Calculated properties

When SnGeS3 (space group P-31m) is calculated with rev-vdW-DF2, the bulk modulus B is 31 GPa.
We ran MACE-MPA-0 (machine-learned potential) on YCu2As2 (space group P-3m1) and found that its bulk modulus B is 91 GPa.
When Al2MoTi3 (space group #65) (constrained to the Ti3MoGa2 lattice) is calculated with PBEsol, the bulk modulus B is 156 GPa.
We ran MACE-MPA-0 (machine-learned potential) on Mo4RhPt2Ni (space group Amm2) and found that its bulk modulus B is 253 GPa.
We ran r²SCAN on BaKAs (space group #189) and found that its bulk modulus B is 27 GPa.
When CuNb3 (space group #223) is calculated with PBEsol, the bulk modulus B is 184 GPa.
When RhFeO4 (space group #44) is calculated with MACE-MPA-0 (machine-learned potential), the bulk modulus B is 168 GPa.
We ran PBEsol on ordered Hf0.25Zr0.25Ti1.5Ge (space group #38) and found that its bulk modulus B is 136 GPa.
We ran PBEsol on Zn4KP3 (space group #166) and found that its bulk modulus B is 55 GPa.
When Ne (neon) (space group #194) (under 1.5 GPa pressure) is calculated with rVV10, the bulk modulus B is 13 GPa. In the lab, Ne (solid, Fm-3m) at ambient pressure shows a bulk modulus of 1 GPa.
We ran PBEsol on Sc4Bi3Se (space group Pm-3m) (Immm order with 50% unlike pairs) and found that its bulk modulus B is 69 GPa.
We ran PET-OMat-S+D3(BJ) (machine-learned potential) on Zn2Be2NaP3 (space group #160) (R3m-type order, 67% pairs of dissimilar atoms) and found that its bulk modulus B is 63 GPa.
We ran PBEsol on Mo2Ba2PO5 (space group #123) and found that its bulk modulus B is 169 GPa.
When Al5IrPdSr (space group #44) is calculated with PET-OMat-S (machine-learned potential), the bulk modulus B is 75 GPa.
We ran MACE-MPA-0 (machine-learned potential) on ZnAg2SiSSe3 (space group #8) and found that its bulk modulus B is 49 GPa.
We ran PBEsol on Cu5Ag4Co3 (space group #156) and found that its bulk modulus B is 156 GPa.